The S-vacancy pair (S$_{N}$–V$_{N}$) in alpha-GaN (charge +1, spin 1/2, about C1 symmetry, nucleus: Ga with 4 N at 1.94 to 1.95 Å, 3.16 Å from the atom with the most spin) was studied in DD-PBE0 on HSE06 geometries (remark: the isotropic part lacks core polarization), where its isotropic ⁶⁹Ga hyperfine coupling a equals 55.2 MHz and its axial ⁶⁹Ga hyperfine coupling b (A∥ = a + 2b) equals 4.06 MHz.